Pt2Se3S, sheet; DFT-PBE (remark: doubtful: it includes the strain energy of another functional's geometry); energy of mixing from PtS2 and PtSe2 as such sheets: 6.822 meV/atom
ordered PtSe$_{0.75}$S$_{1.25}$, nanosheet; GFN1-xTB (tight binding) (remark: doubtful: the cell and its end members may not have kept one structure); energy of mixing from PtS2 and PtSe2 as such sheets: -10.70 meV/atom